compound & theory & remark & result \\
\hline
ZrAl$_3$(101) on ScNiSb(110) & r²SCAN+rVV10 & this method failed a lab check: work of separation & work of separation 2.23 J/m² \\
Rh(111) on AlAs(111)A & r²SCAN+rVV10 & this method failed a lab check: work of separation & work of separation 2.87 J/m² \\
4H SiC(10-10) on SnO$_2$(110) & r²SCAN+rVV10 & - & work of separation 2.12 J/m²; shortest interfacial contact distance 1.52 Å; interfacial dipole shift -1.47 eV \\
Si$_2$N$_2$O(110) on cubic HfO$_2$(110), fit 2 & r²SCAN+rVV10 & - & work of separation 2.69 J/m²; shortest interfacial contact distance 1.61 Å; interfacial dipole shift 1.87 eV \\
SrGa$_2$Te$_4$(010) on ZnO(0001)B, fit 2 & r²SCAN+rVV10 & - & work of separation 1.20 J/m²; shortest interfacial contact distance 2.50 Å \\
Li$_2$O(111) on ZnO(0001)B, fit 2 & r²SCAN+rVV10 & - & work of separation 1.67 J/m²; shortest interfacial contact distance 1.83 Å \\
Zn$_3$P$_2$(001) on YSF(10-10), fit 2 & r²SCAN+rVV10 & - & work of separation 0.397 J/m²; shortest interfacial contact distance 2.35 Å; interfacial dipole shift -1.29 eV \\
SrPd$_2$(110) on Rb$_2$Se(110), fit 2 & r²SCAN+rVV10 & this method failed a lab check: work of separation & work of separation 1.02 J/m² \\
ZrSi$_2$(010) on AgAlSe$_2$(103) & r²SCAN+rVV10 & this method failed a lab check: work of separation & work of separation 1.73 J/m² \\
Fm-3m NaH(100) on Pm-3m Ca3BiN(100) & r²SCAN+rVV10 & - & work of separation 0.541 J/m²; shortest interfacial contact distance 2.34 Å; interfacial dipole shift -0.321 eV \\
CaMg$_2$Sb$_2$(0001) on GaF$_3$(0001) & r²SCAN+rVV10 & - & work of separation 1.85 J/m²; shortest interfacial contact distance 1.92 Å; interfacial dipole shift -1.91 eV \\
F-43m AlAs(110) on Pnma YScO3(100), fit 2 & r²SCAN+rVV10 & - & work of separation 1.90 J/m²; shortest interfacial contact distance 1.79 Å; interfacial dipole shift 1.32 eV \\
P63/mmc Mg(0001) on C2/m NbSb2(10-1) & r²SCAN+rVV10 & - & work of separation 1.12 J/m²; shortest interfacial contact distance 2.71 Å; contact potential difference -0.993 eV \\
CuTe(001) on NbSe$_3$(10-1) & r²SCAN+rVV10 & - & work of separation 0.288 J/m²; shortest interfacial contact distance 3.40 Å; contact potential difference -0.0886 eV \\
R-3c PrAlO3(10-14) on I-42d CuInS2(110) & r²SCAN+rVV10 & - & work of separation 0.827 J/m²; shortest interfacial contact distance 2.02 Å; interfacial dipole shift -1.00 eV \\
VRh$_3$(110) on Au(111) & r²SCAN+rVV10 & - & work of separation 3.13 J/m²; shortest interfacial contact distance 2.61 Å; contact potential difference -0.870 eV \\